Computed values

Calculations on AlNi [C2/m, no. 12] with PBE yield a ρ of 5.734 g cm⁻³, an average nearest-neighbor distance of 2.478 angstrom, a lattice constant a of 4.622 angstrom, a lattice constant b of 7.638 angstrom, a c-axis length of 4.672 angstrom and an angle between the a and c axes of the conventional cell of 115.5 °. Measurements on AlNi (B2, Pm-3m) find a density of 5.9 g/cm³.
With PBE, we obtain for ordered AgBr0.5Cl0.5 [P4/mmm, no. 123] a ρ of 5.835 g cm⁻³, an average nearest-neighbor distance of 2.852 angstrom, a mean separation ⟨d⟩ between chlorine and its 6 closest neighbors of 2.867 angstrom and a mean separation ⟨d⟩ between bromine and its 6 closest neighbors of 2.867 angstrom.